At the transition-state theory on rev-vdW-DF2//r2SCAN+rVV10 (no better than guessing on published processes) level, the initial uptake of tricarbonyl(trimethylenemethane)ruthenium with no inhibitor on bare NiAl(110) versus amorphous SiO2 with 4.1 OH per nm² (precursor at 10 Pa) (remark: this method missed its lab check on sticking probabilities; first steps on ideal surfaces, not a film's selectivity; one patch of a glass that a learned potential made; the limits are for a further step that takes 1 s or no time; the reference surface relaxed to a lower form; the slab has a lower form; this approach missed its lab check on selectivity; uptake on NiAl(110) may be too high) shows a lower limit of log10(uptake rate on NiAl(110) / uptake rate on SiO2) at 250 °C of 6.9, a lower limit of log10(uptake rate on NiAl(110) / uptake rate on SiO2) at 350 °C of 5.7, an upper bound on log10(r_NiAl(110)/r_SiO2) at 250 °C of 10.3 and an upper bound on log10(r_NiAl(110)/r_SiO2) at 350 °C of 11.5.